DFT results

BeCdP4Si2 (I-4)
functional: Boltzmann equation in r2SCAN
mean lattice thermal conductivity at 300 K by the Boltzmann equation in r2SCAN: 20.32 W/(m K)
lattice thermal conductivity in its worst direction at 300 K by the Boltzmann equation in r2SCAN: 19.71 W/(m K)
ratio of the best direction's lattice thermal conductivity to the worst's at 300 K by the Boltzmann equation in r2SCAN: 1.05
mean width of the phonons, as a share of their frequency, at 300 K by the Boltzmann equation in r2SCAN: 0.43 %
share of the lattice thermal conductivity that is tunnelling between modes at 300 K by the Boltzmann equation in r2SCAN: 0.34 %

Al2N4O3Si2W (P3m1), temperature: 300
functional: Boltzmann equation in r2SCAN+rVV10
mean lattice thermal conductivity at 300 K by the Boltzmann equation in r2SCAN: 72.70 W/(m K)
mean width of the phonons, as a share of their frequency, at 300 K by the Boltzmann equation in r2SCAN: 0.84 %
share of the lattice thermal conductivity that is tunnelling between modes at 300 K by the Boltzmann equation in r2SCAN: 0.34 %